F at the Rh(111)/α-quartz SiO2(0001) coincidence interface with O-terminated SiO2 (one solute atom per 0.81 nm², matched at 13:4 surface cells, rotated by 13.9°, SiO2 strained by -1.5% and -1.5%) was studied in r2SCAN meta-GGA (remark: not checked against measurements; an idealized interface, with no sites tried inside the SiO2; a lower, rearranged form isn't counted; the host has moments that may be an artifact; the fracture surfaces are metastable; the bare oxygen-rich face may have a lower form), where its free-surface segregation energy of a solute from a substitutional site in bulk Rh to the Rh fracture surface (negative if bound) equals -4.23 eV.
Cu at the coincidence interface of Rh(111) with N-terminated WC-type TaN(0001) (one solute atom per 1.00 nm², matched at 16:13 surface cells, rotated by 13.9°, TaN strained by 1.5% and 1.5%) was studied in r2SCAN meta-GGA (remark: not checked against measurements; an idealized interface, with no sites tried inside the TaN; the host has moments that may be an artifact; the fracture surfaces are metastable), where its free-surface segregation energy of a solute from a substitutional site in bulk Rh to the TaN fracture surface (negative if bound) equals 0.21 eV.